BaMg2Bi2 [P-3m1] by DFT (r2SCAN) -> ΔH$_f$ -0.80 eV per atom
cobalt copper germanide (Co$_2$CuGe) [I4/mmm, #139] by DFT (r2SCAN) -> ΔH$_f$ 0.06 eV per atom
ordered Mg$_{0.4}$Zn$_{0.6}$Pd [Cmmm, #65] by DFT (r2SCAN) -> ΔH$_f$ -0.65 eV per atom
intermetallic PtCdSn [Pnma, #62] by DFT (r2SCAN) -> ΔH$_f$ -0.38 eV per atom
NaIn2AlTe4 [I222] by r²SCAN+rVV10 -> ΔH$_f$ -0.59 eV per atom
In$_2$TeSe$_2$ [Cc, #9] by r²SCAN+rVV10 -> ΔH$_f$ -0.57 eV per atom
thallium triiodide (TlI$_3$) [C2/m, #12] by DFT (r2SCAN) -> ΔH$_f$ -0.37 eV per atom
lithium silver tin telluride (LiAgSn$_2$Te$_3$) [R3m, #160] by r²SCAN+rVV10 -> ΔH$_f$ -0.40 eV per atom
potassium copper sulfide (KCu$_2$S$_2$) [P$\bar{3}$m1, #164] by rev-vdW-DF2 -> ΔH$_f$ -0.60 eV per atom
cadmium cyanamide (CdCN$_2$) [I$\bar{4}$m2, #119] by DFT (r2SCAN) -> ΔH$_f$ 0.05 eV per atom
intermetallic Ac$_3$TiBi$_5$ [P6$_3$/mcm, #193] by r²SCAN+rVV10 -> ΔH$_f$ -0.94 eV per atom
GeS2 [P42/nmc] by r²SCAN+rVV10 -> ΔH$_f$ -0.37 eV per atom; vs measured: GeS2 (phase not stated): formation enthalpy = -125.4 kJ/mol (298 K)
potassium calcium iridium hydride (KCaIrH$_6$) [F$\bar{4}$3m, #216] by DFT (r2SCAN) -> ΔH$_f$ -0.60 eV per atom
AsSCl [P2$_1$/c, #14] by rev-vdW-DF2 -> ΔH$_f$ -0.47 eV per atom
thallium indium chloride (TlInCl$_2$) [R$\bar{3}$m, #166] by r²SCAN+rVV10 -> ΔH$_f$ -1.04 eV per atom
AsSeBr [P2$_1$/m, #11] by vdW-DF-cx -> ΔH$_f$ -0.28 eV per atom
nitronium nitrate (nitrogen pentoxide) by r²SCAN+rVV10 -> ΔH$_f$ -0.18 eV per atom; vs measured: formation enthalpy = -43.1 kJ/mol, or -0.0638 eV/atom (solid, 298 K)
Nb$_2$CsHO$_5$ [Pna2$_1$, #33], no spin by DFT (r2SCAN) -> ΔH$_f$ -2.44 eV per atom
intermetallic K$_2$Ba$_2$Pt [P$\bar{3}$m1, #164] by DFT (r2SCAN) -> ΔH$_f$ -0.43 eV per atom
calcium mercury bromide (Ca$_2$HgBr$_6$) [P$\bar{3}$1m, #162] by DFT (PBE) -> ΔH$_f$ -1.46 eV per atom
TlPbTe2Cl2 [Cmcm] by r²SCAN+rVV10 -> ΔH$_f$ -0.79 eV per atom
BiClF$_2$ [P$\bar{3}$m1, #164] by r²SCAN+rVV10 -> ΔH$_f$ -2.11 eV per atom
NaRbSiO$_3$ [P2$_1$, #4] by DFT (r2SCAN) -> ΔH$_f$ -2.51 eV per atom
antiperovskite Ba3SnO [Pm-3m] by DFT (r2SCAN) -> ΔH$_f$ -1.62 eV per atom